First-principles data

Th2Ta2C3 (C2/m) by PBEsol -> compression modulus 178 GPa
Al4Mo2O9(0001) (P-3c1) by r2SCAN -> surface energy γ 2.47 J/m2
Cu2Ge2Se3 (I213) by r2SCAN+rVV10 -> compression modulus 50 GPa
GdPaO4 (I41/amd) by HSE06 -> E_f -3.83 eV/atom
LiBaMgGaSiN4 (I-4) by r2SCAN+U, at the ground state's structure -> estimated energy separation from the Ce³⁺ 5d state to the conduction band minimum 0.86 eV
GdY16ScGa6O36(001) (Cm) by r2SCAN -> surface energy γ 1.46 J/m2
La23GdCu7AuO48 (P1) by r2SCAN+U -> E_f -3.02 eV/atom
Yb2LuTaO6 (P21/c) by r2SCAN -> density 10.38 g/cm³, E_compound − E_competing phases 48 meV atom⁻¹, cohesive energy Ec 6.79 eV/atom
Ca26ThC27Se9 (P3m1) by B3LYP -> calculated energy band gap 0.00 eV
BiIn2O2F5(010) (Pnma) by r2SCAN+rVV10 -> surface energy γ 0.74 J/m2
W2SiB2 (Pmmn) by r2SCAN -> density 12.96 g/cm³, E_compound − E_competing phases 146 meV atom⁻¹, cohesive energy Ec 6.80 eV/atom, DOS at the Fermi level 0.33 per eV per atom
GaTeI (Pnma), Zn on Ga's site by r2SCAN+rVV10 -> room-temperature linewidth of the acceptor emission band 0.36 eV
Ta5Si8 (P4/mbm) by r2SCAN -> cell volume per atom 15.7 Å³/atom
AgSc(SeO4)2 (C2/m) by r2SCAN -> density 4.13 g/cm³, E_compound − E_competing phases 11 meV atom⁻¹, cohesive energy Ec 4.18 eV/atom
Ca4IrIn (F-43m) by r2SCAN -> compression modulus 38 GPa
YBiSc2(BO3)4 (R-3) by HSE06 -> calculated SOC-corrected band gap 4.57 eV
RbMo2O4 (P21/m) by HSE06 -> calculated energy band gap 0.68 eV
KTaSe2 (P63/mmc), elements: metals by r2SCAN+rVV10 -> formation energy E_f of the most favorable swap defect between two different elements 6.83 eV
Hg2Ta2O7 (C2/c) by r2SCAN -> compression modulus 163 GPa
NdTiSbO6 (P-1) by HSEsol (remark: 4f moments left out) -> magnetization M 0.00 Bohr magnetons per atom
Ti2CoAl3 (P63/mmc) by r2SCAN -> calculated energy band gap 0.00 eV
Nb3IrAl2(10-11) (P6/mmm) by r2SCAN -> surface energy γ 2.33 J/m2
TiTaAl2 (I4/mmm) by r2SCAN, from the Fermi surface -> average plasma frequency ωp 5.04 eV
Ba2LaReO6 (C2/m), (112) surface by r2SCAN (remark: on (112), with the saddle 0.01 eV below the gas) -> activation barrier Ea for dissociative adsorption of H2(g) calculated with the r2SCAN functional 0 eV